Formula & System & Method & Remark & Length of the new Br-Zn bond in the product [Å] \\
\hline
ZnF$_{2}$ (110) surface & ligand transfer F* + BBr3 → Br* + BFBr2, which hands Br to a top Zn atom (originally bonded to 5 F), A = 1.65 nm² per surface cell & r2SCAN+rVV10 & the product has a lower form & 2.47 \\